Computed values

| formula | symmetry | method | bulk modulus [GPa] |
|---|---|---|---|
| CuGa$_{3}$Hf$_{2}$ | Cm, No. 8 | DFT (r2SCAN) | 135 |
| BiGd$_{3}$Mo$_{6}$O$_{24}$ | P1, No. 1 | DFT (r2SCAN) | 69 |
| O$_{6}$PdV$_{2}$ | P$\bar{1}$, No. 2 | DFT (r2SCAN) | 68 |
| AcGeNi$_{2}$ | R$\bar{3}$m, No. 166 | DFT (r2SCAN) | 96 |
| BaMnSbF | P4/nmm | r2SCAN+rVV10 | 48 |
| monoclinic CuNd₂Te₄ | P2₁ | r2SCAN+rVV10 | 54 |
| AsCoHf$_{2}$ | P2$_{1}$/m, No. 11 | DFT (r2SCAN) | 148 |
| AgScTe$_{2}$ | P$\bar{4}$2$_{1}$m, No. 113 | r2SCAN+rVV10 | 54 |
| CaFe$_{31}$ | Fm$\bar{3}$m, No. 225 | DFT (r2SCAN) | 157 |
| CoFe$_{6}$Mn | R$\bar{3}$m, No. 166 | DFT (r2SCAN) | 166 |
| TbSe2 | P21/c | DFT (r2SCAN) | 76 |
| SnTe$_{5}$ | C2, No. 5 | DFT (r2SCAN) | 31 |
| HfNTa$_{2}$ | P4/nmm, No. 129 | DFT (PBEsol) | 228 |
| ScNb2B6 | P6/mmm | r2SCAN+rVV10 | 268 |
| Ti3GaC4 | Pm-3m | DFT (r2SCAN) | 238 |
| MgTiRh | P4/nmm | DFT (r2SCAN) | 99 |